Simulation summary

gaseous Nb(OH)2, name: dihydroxoniobium
functional: ωB97M-V//ωB97X-D3(BJ)
contribution of niobium 5s atomic orbitals to the molecular orbital that loses an electron on vertical ionization: 56 %
contribution of niobium 4d atomic orbitals to the molecular orbital that loses an electron on vertical ionization: 38 %
root-mean-square radius of the orbital emptied on vertical ionisation: 1.8 angstrom

gaseous NbO, name: niobium monoxide
functional: ωB97M-V//ωB97X-D3(BJ)
contribution of niobium 5s atomic orbitals to the molecular orbital that loses an electron on vertical ionization: 80 %
contribution of niobium 4d atomic orbitals to the molecular orbital that loses an electron on vertical ionization: 8 %
vacated-MO fraction outside the free atoms' occupied AO shells (vertical ionization): 9 %
root-mean-square radius of the orbital emptied on vertical ionisation: 1.9 angstrom

gaseous Nb(OEt)2, name: diethoxoniobium
functional: ωB97M-V//ωB97X-D3(BJ)
contribution of niobium 5s atomic orbitals to the molecular orbital that loses an electron on vertical ionization: 57 %
contribution of niobium 4d atomic orbitals to the molecular orbital that loses an electron on vertical ionization: 37 %
root-mean-square radius of the orbital emptied on vertical ionisation: 1.8 angstrom

gaseous NbF, name: niobium monofluoride
functional: ωB97M-V//ωB97X-D3(BJ)
contribution of niobium 5s atomic orbitals to the molecular orbital that loses an electron on vertical ionization: 73 %
contribution of niobium 4d atomic orbitals to the molecular orbital that loses an electron on vertical ionization: 20 %
vacated-MO fraction outside the free atoms' occupied AO shells (vertical ionization): 7 %
root-mean-square radius of the orbital emptied on vertical ionisation: 1.9 angstrom

gaseous NbMe, name: methylniobium
functional: ωB97M-V//ωB97X-D3(BJ)
contribution of niobium 5s atomic orbitals to the molecular orbital that loses an electron on vertical ionization: 64 %
contribution of niobium 4d atomic orbitals to the molecular orbital that loses an electron on vertical ionization: 31 %
root-mean-square radius of the orbital emptied on vertical ionisation: 1.9 angstrom